Task: estimate the DD-PBE0 on HSE06 geometries result for the (Sc(Mg)–Sc(Mg)) defect complex in cubic MgO (No. 225) (charge +1, spin 1/2, about D2h symmetry, nucleus: O with 5 Mg at 2.09 to 2.13 Å and 1 Sc at 2.17 Å, 2.17 Å from the atom with the most spin, mean of 4 alike).
Answer: ¹⁷O hyperfine coupling (Axx + Ayy + Azz)/3 0.36 MHz, ¹⁷O anisotropic HFCC A_aniso (A∥ = A_iso + 2A_aniso) -1.84 MHz, oxygen-17 quadrupole coupling constant (QCC) -0.35 MHz and atomic spin population (Voronoi partitioning) 0.016 electrons

Q: What does DFT (r2SCAN) give for an O atom (bonded to 2 In, 1 Ga and 1 Zn; 2.73 Å from the defect) at an O vacancy holding one H (charge -1; as H on metal; the missing O was bonded to 1 In, 2 Ga and 1 Zn; nearest metals Zn at 2.1 Å, In at 2.2 Å, Ga at 2.2 Å, Ga at 2.8 Å and Zn at 3.1 Å) in amorphous In-Ga-Zn oxide (In:Ga:Zn = 1:4:1) (remark: such values missed their lab check; a learned potential made the glass; it may ionize in a larger cell; metals trap two of the electrons, and in HSE06 such forms are almost never as stable as charge +1)?
A: The nuclear quadrupole coupling constant C_Q of ¹⁷O is -2.00 MHz and the electric-field-gradient (EFG) asymmetry η is 0.68.

Task: estimate the RPBE on rescaled r²SCAN geometries result for interstitial F diffusion in hexagonal Os (No. 194) (remark: not checked against measurements; reaching this path from the most stable site may cost more).
Answer: migration energy for three-dimensional diffusion excluding zero-point energy 1.22 eV and ZPE-corrected 3D migration barrier (ZPE from r2SCAN) 1.19 eV

Task: estimate the hybrid DFT (HSE06) result for an N atom (bonded to 1 H at 1.03 Å and 3 Si at 1.83 to 1.90 Å; bonded to the added H; 0.8 Å into the 4H-SiC from the interface) at interstitial H (charge +1; at the interface) in a stack of SiO2 (nitrided) on SiC (4H polytype, (11-20) plane) (remark: one small model of the interface).
Answer: IAO-derived net atomic charge q(N) in the ground state -0.89 e